an O vacancy in amorphous In-Ga-Zn oxide (In:Ga:Zn = 5:1:3), 168-atom sample no. 4 / r2SCAN meta-GGA (remark: a learned potential made the glass; not checked against measurements; corrected for the glass's own relaxation) / long-range migration barrier from the lowest-energy site, charge state +2: 1.66 eV
interstitial C at the coincidence interface of C54 TiSi2(001) with Si-terminated 3C-SiC(111), one solute atom per 0.59 nm², matched at 3:7 surface cells, rotated by 10.7°, SiC strained by 1.6% and 1%, with a the shortest axis and c the longest / DFT (PBEsol) (remark: the same calculation in r2SCAN missed its lab check; an idealized interface, with no sites tried inside the SiC; includes a transfer of charge that parted faces wouldn't have) / solute-induced change in the work of separation per solute atom in the Rice-Wang model, solute on the SiC side after fracture (negative = embrittling): -0.05 eV
substitutional In on the Mo site in freestanding 2H-MoSe$_2$ monolayer / dielectric-dependent range-separated hybrid r²SCAN / most stable charge state for E$_F$ at midgap: 0.00 e / highest stable charge state: 1 e / lowest accessible stable charge state q: -2 e
WSi$_2$ (tungsten disilicide), [1-10]-oriented step edge on the (110) face, C11b structure, unreconstructed, one layer high, from the vicinal (3 3 -2) surface with terraces 11.7 Å wide, lowest-energy edge termination in PBEsol at midway chemical potentials, whose least coordinated atom is Si with 5 neighbours, with 1 more Si atom per period than the crystal and its terraces would have / LDA on rescaled PBEsol geometries (remark: rough, as it depends on the slab's thickness; such dipoles came out smaller than the few measured ones) / dipole moment per step-edge period μ$_{step}$ (positive for a work function decrease): -0.004 D
thermal ALD of RuAl on Al-terminated RuAl(100) from Ru(chd)(CO)3, then AlCl3, then H2, doses: 10 Pa for 2 s then 100 Pa for 10 s then 100 Pa for 10 s, with 5 s purges, chd: 1,3-cyclohexadiene / a mean-field microkinetic model on rev-vdW-DF2 (worse than guessing on published processes) (remark: this model missed its lab check; growth from the precursor alone may be false; the model has no sink for the precursor's carbon, so any that stays limits growth; no growth of RuAl, with solid Al2O3 favoured; that may be false, as this functional puts deposition too far uphill; not yet steady) / net GPC (Al, 300 °C): -0.0079 atoms/nm² / net GPC (Ru, 300 °C): 0.00 atoms/nm²
gas-phase dissociative electron attachment e⁻ + SbH2(NEtMe) → SbH(NEtMe) + H⁻ / r²SCAN-D4//ωB97X-D3(BJ) (remark: not checked against measurements) / 0 K thermochemical threshold energy: 1.85 eV
parallel bilayer of BN in Ab Ab stacking, sites lettered from the bottom, anions in capitals / rev-vdW-DF2 (remark: not checked against measurements; sensitive to the choice of valence shells) / energy relative to Ab Bc stacking: 26.01 meV per unit cell / interlayer spacing d (between the facing atomic planes): 3.563 Å
porous organosilicate glass (SiCOH) with two methyl groups to three Si (modelled as Si27C18O45H54), one Ar atom, at one cell's bottleneck, centred 2.52 Å from the nearest atom of the undisturbed glass, closest contact Ar to H 2.83 Å / r²SCAN+rVV10 (remark: not checked against measurements; the glass is a bond-switching model) / permeation energy barrier ΔE$_{perm}$ (top of the easiest pathway through the glass, with the free gas as zero): -0.10 eV / migration barrier from the lowest-energy site to the highest saddle point on the most favorable path through the glass: 0.10 eV / zero-point vibrational energy correction to the permeation barrier height: 0.01 eV
1L-SnS (SnS-type), at -2% strain along the zigzag axis with the other axis held, relaxed from a polar start / DFT-LDA (remark: not checked against measurements) / length of the armchair lattice vector: 4.028 Å / zigzag lattice constant: 3.921 Å / out-of-plane distance Δz between the two surface atomic planes: 2.98 Å / in-plane polar displacement of the cations along the armchair (AC) direction: 0.123 Å / in-plane 2D polarization: 124 pC/m / effective charge from the dipole moment per metal atom divided by its polar displacement: 5.0 e
Al-incorporated HfO$_2$/SiO$_2$ on Si(001), mean line of the regular Si atoms inside the amorphous SiO2 on the channel's upper face in a stack / PBEsol ΔSCF on HSE06 geometries (remark: one small model of the interface; the frozen core made Si's shifts 12% too large in test molecules; includes this model's interface dipole) / Si 2p XPS peak shift towards higher binding energy from the average position inside the elemental silicon: 3.23 eV
pristine W(110), reaction Hf(OtBu)4 → Hf(OtBu)3* + OtBu* (Hf(OtBu)4 = tetrakis(tert-butoxo)hafnium) at a full inhibitor layer of butylphosphonic acid (bound by BuPO3H2 → PC4H10O3* + ½ H2; 5.4 per nm²), 1.48 nm² cell, gas at 10 Pa / transition-state theory on r²SCAN+rVV10 (remark: not checked against measurements; a structure isn't fully relaxed; a surface atom is drawn up, over an unknown barrier; from a constrained structure, not a true saddle; the top may be a constrained point on the way into the layer; with estimated vibrations) / lg(A/s⁻¹) for the forward reaction of the adsorbed reactant, T = 250 °C: 9.7 / base-10 logarithm of the unimolecular rate constant from the adsorbed state in s⁻¹ at 250 °C: -83.1
pristine Cu(111), reaction FC6H4NH2 → C6H5FN* + H* (by C-H scission), 0.88 nm² cell, gas at 10 Pa / transition-state theory on rev-vdW-DF2//r²SCAN+rVV10 (remark: this method missed its lab check on sticking probabilities; assumes that the H is carried off) / log₁₀ of the net reaction rate per surface site (s⁻¹) at 150 °C, side reactions ignored: -6.5 / log₁₀ of the net reaction rate per surface site (s⁻¹) at 250 °C, side reactions ignored: -5.4 / log₁₀ of the net reaction rate per surface site (s⁻¹) at 350 °C, side reactions ignored: -4.6 / log₁₀ of the net reaction rate per surface site (s⁻¹) at 450 °C, side reactions ignored: -4.0